formula  space group  functional  result
BaSrMg2  P4/mmm  DFT (r2SCAN)  5p orbital population per Ba atom (occupied states) 6.0; Ba 5p-band center vs. EF (occupied states) -14.22 eV
Ba2CoO4 (barium cobalt oxide)  P21/c  r²SCAN+U  elastic constant C46 -4.0 GPa
Cd(C4H3N2Cl)2(SCN)2  P-1  hybrid DFT (HSE06)  computed VBM–CBM gap 3.49 eV
RbCd4AsP2  R-3m  r²SCAN+rVV10  hydrostatic pressure coefficient of the energy gap 29.7 meV/GPa; computed change in band gap per unit volumetric strain -1.30 eV; computed hydrostatic deformation potential of the lowest direct gap (dE/d ln V) -1.30 eV; bulk modulus of elasticity 44.0 GPa
C8H9CuF8N4Sb  P4/nmm  r²SCAN+rVV10  conduction-band density-of-states effective mass 13 m₀; effective density of states for electrons at T = 300 K 1.2e+21 cm^-3; splitting between the lowest CB and the next like-spin CB 0.27 eV; mh 2.5 m₀; mdh* 2.7 m₀; valence-band effective DOS at 300 K 1.1e+20 cm^-3
Sr2Pd3GaGe4 (strontium palladium gallium germanide)  P-4m2  DFT (r2SCAN)  DOS(EF) 0.41 per eV per atom
Sc5Au3  P63/mcm  DFT (r2SCAN)  DOS(EF) 1.31 per eV per atom
FrNO2  P3121  r²SCAN with spin–orbit coupling  valence-band spin splitting 6 meV; valence-band spin-splitting coefficient α 0.06 eV Å; energy separation of the spin-split conduction bands 3 meV
Ti2RhIrSb2  Pm  DFT (r2SCAN)  electron effective mass me* along the b direction 0.71 m₀; electron mass 19° off the [101] direction 0.72 m₀; electron mass 16° off the [10−1] direction 0.73 m₀
TaNb2Ru5B2  P4/mbm  DFT (r2SCAN)  mean Bader charge on tantalum atoms 1.30 e; mean Bader charge on niobium atoms 1.36 e; mean Bader charge on ruthenium atoms -0.69 e; mean Bader charge on boron atoms -0.27 e
Rb3K3CdBr8 (rubidium potassium cadmium bromide)  R-3m  r²SCAN+rVV10  conduction-band density-of-states effective mass 0.51 m₀; effective density of states for electrons at T = 300 K 9.1e+18 cm^-3; E_CB2 − E_CB1 1.71 eV; mh 13 m₀; mdh* 14 m₀; valence-band effective DOS at 300 K 1.3e+21 cm^-3
CaAl3Si  I4mm  DFT (r2SCAN)  wavelength of the dip in reflectivity 700 nm; R_min at the reflectivity dip 53 %